DFT results

formula & space group & system & experimental value & theory & remark & result \\
\hline
Rh₃IrCaSr & R3m & +3% biaxial strain parallel to (11-20) & - & DFT-PBEsol & - & cell volume per atom 18.6 Å³/atom \\
ScSb₃Se₄Te₂ & - & two-dimensional crystal, εyy = +3%, other strain components zero, y in-plane and ⊥ shortest lattice vector & - & DFT-r2SCAN & - & theoretical E_gap 1.09 eV \\
USb & P63/mmc & started as wurtzite & USb (phase not stated): ordered moment = 2.82 μB (for U, 4.2 K) & DFT-PBEsol & - & electronic DOS in a window of about ±0.2 eV centered on the Fermi energy 3.530 states/eV per atom; Fermi-surface average of vF 0.584 10⁵ m/s; spin polarisation near the Fermi level 93.58 %; maximum site-projected spin moment 2.460 μB; ΔE relative to the B1 phase 508.4 meV atom⁻¹ \\
C2H7N3O2 & P-1 & - & - & rVV10 & doubtful & directionally averaged hole effective mass (harmonic mean) 3.919 m0 \\
AlMg₂SbN₄ & Pmn2₁ & -0.75% strain applied along the [001] axis & - & DFT-HSE06 & - & cell volume per atom 12.4 Å³/atom \\
YbNi2Ge2 & I4/mmm & - & - & SevenNet-0 (machine-learned potential) & - & cell volume per atom 16.2 Å³/atom \\
SnHf₃ & Pm-3n & - & - & r2SCAN+SOC & - & ΔHf -0.24 eV/atom \\
AsFCl₂ & Cm & pressure: 4 GPa & - & PBE0 & - & theoretical E_gap 4.59 eV \\